According to r2SCAN, arsenic on the silicon site at the undissociated screw dislocation in Si (space group Fd-3m) (Burgers vector 1/2⟨110⟩, line along ⟨110⟩, core structure: glide set, reconstructed with a double period, one defect per 15.4 Å of line) has a d_NN(As), bulk, q = +1 of 2.42 Å and a Löwdin charge of As in the bulk, charge state +1 of 0.04 e. At the rev-vdW-DF2 level, an ordered monolayer of the thiol C7H8S (R-SH → RS* + ½ H2, R = benzyl) on bare (110) surface of RuAl (molecular coverage 3.19 nm⁻², 2 per periodic cell) (remark: not checked against measurements; r2SCAN+rVV10's magnetism here may be an artefact; a ring has leant over, and binds through its carbons) shows a reaction energy per molecule relative to the uncoated surface and gas-phase molecules (negative = favorable) of -2.83 eV and a SAM formation energy per area vs the unfunctionalized surface and gas-phase precursor (favorable when negative) of -9.0 eV/nm². At the r2SCAN level, an O atom (bonded to 1 In and 3 Zn; 3.91 Å from the defect) at an O vacancy holding one H (charge -1; as H on metal; the missing O was bonded to 1 Ga and 2 Zn; nearest metals Zn at 1.2 Å, Zn at 1.8 Å, Ga at 1.9 Å, Zn at 3.3 Å and Ga at 3.8 Å) in a-InGaZnO4 at a low density of 5.53 g/cm³ (remark: such values missed their lab check; a learned potential made the glass; it may ionize in a larger cell; metals trap two of the electrons, and in HSE06 such forms are almost never as stable as charge +1) shows a NQCC C_Q for ¹⁷O of 1.78 MHz and an asymmetry parameter of the nuclear quadrupole interaction of 0.58. At the PBEsol level, Ru at an interstitial site (Ru_i) in cubic Y2O3 (space group Ia-3) (most stable configuration on the diffusion path) (remark: the supercell may bias an open shell's anisotropy; not checked against measurements) shows a lowest eigenvalue of the elastic dipole tensor in charge state +2, with the Fermi level at the VBM (positive for lattice expansion) of 3.5 eV, a middle eigenvalue of the elastic dipole tensor, charge state +2, E_F at the valence band maximum (positive for lattice expansion) of 3.5 eV and a largest principal value of the elastic dipole tensor in charge state +2 with the Fermi level at the VBM (positive for lattice expansion) of 11.3 eV. According to r2SCAN+rVV10, a shorted capacitor of wurtzite AlN (0001) between Pt(111) electrodes (8 cation planes thick, fcc Pt strained to fit the film, abrupt single-domain model, with 2/3 N added for each outermost cation at its top interface, polarized away from the top interface) (remark: not checked against measurements; an electrode reconstructed; an electrode reconstructed in the reference capacitor; includes any change in the interface's reconstruction) has a nitridation energy of the stoichiometric interface (relative to N2 at 0 K, uncorrected) of 1.90 eV per N added. According to PBEsol ΔSCF on r2SCAN+rVV10 geometries, a Si atom (in Cl5Si2; bonded to 3 Cl and Si, and to O of the surface) of the adsorbed product of the step O-H* + Si2Cl6 → O-Si(SiCl3)Cl2* + HCl (SiCl3 = trichlorosilyl) on hydroxylated hexagonal La2O3(0001) with a surface OH concentration of 10.0 × 10¹⁴ cm⁻² (adsorbate coverage of 0.83 per nm²) (remark: its lab check passed, but had no case like this; one of several forms of this termination; the surface is metastable, as it has a lower form; the product may have lower forms; a little less sure, as it converged slowly) has a binding energy E_b of the silicon 2p3/2 level with respect to the vacuum level of the surface without adsorbates (calibrated to one measured line) of 105.94 eV. According to ωB97M-V//ωB97X-D3(BJ), the gas-phase dissociative electron attachment e⁻ + Ti(OtBu)4 → Ti(OtBu)3⁻ + OtBu (remark: not checked against measurements) has a thermochemical threshold at 0 K of 3.91 eV. At the HSE06 level, monoclinic HfO2:S (P21/c, S on 3.12% of anion sites) (Hf32O62S2 cell at its equilibrium lattice parameters) (remark: not checked against measurements) shows a shortest pseudocubic lattice parameter of 5.144 Å, an intermediate pseudocubic lattice parameter of 5.237 Å and a longest pseudocubic axis of 5.257 Å. According to PBEsol on HSE06 geometries, a Ti–Mg defect pair (TiSi–MgSi) in 4H-SiC (4H polytype, charge 0, spin 1, on the quasi-cubic site of Si and the quasi-cubic site of Si, about C1 symmetry, nucleus: Si with 4 C at 1.85 to 1.88 Å, 1.85 Å from the atom with the most spin) (remark: the ground state is unsure) has a N↑ − N↓ in the atom's Voronoi cell of 0.006 electrons. At the r2SCAN+rVV10 on r2SCAN geometries level, the recoil ejection of HfF from the surface of fluorinated monoclinic HfO2(001) (7.6 bridging F per nm²) after a further 5.7 replacements per nm² of O by 2 F (Hf at z_top − 1.61 Å (z_top = highest atom), HfF kicked as one unit along the outward normal, bonded to the surface via 2 Hf-O and 5 Hf-F, A = 1.06 nm², T = 0 K) (remark: not checked against measurements) shows an unrelaxed removal energy of neutral HfF (all atoms fixed) of 21.76 eV. At the r2SCAN + T-matrix and Boltzmann transport level, S on Sb's site in AlSb (space group F-43m) (charge +1, no free-carrier scattering, 1e20 defects/cm³) (remark: this method missed its lab check on dopants that give free carriers) shows a ⟨τ_ph-def⁻¹⟩ at 0.5 THz (mass difference only) of 0.035 ns⁻¹, a ⟨τ_ph-def⁻¹⟩ at 1 THz (mass difference only) of 0.58 ns⁻¹, a ⟨τ_ph-def⁻¹⟩ at 1.5 THz (mass difference only) of 3.7 ns⁻¹, a ⟨τ_ph-def⁻¹⟩ at 2 THz (mass difference only) of 15 ns⁻¹ and a ⟨τ_ph-def⁻¹⟩ at 3 THz (mass difference only) of 75 ns⁻¹. According to optB86b-vdW on r2SCAN geometries, Mo at an interstitial site (Mo_i) in RhSi (space group Pnma) (remark: not checked against measurements; it pushes an atom of Rh off its site) has a solution energy of Mo relative to bulk Mo of 4.02 eV.